DFT results

C vacancy near the SiO$_2$/4H-SiC(11-20) interface, 6.9 Å into the 4H-SiC from interface 1, at a site bonded to 4 Si by HSE (remark: one site in one model; shallow levels aren't counted) → stable charge with the Fermi level at the VBM of 4H-SiC 2 e, stable charge with the Fermi level at the CBM of 4H-SiC -2 e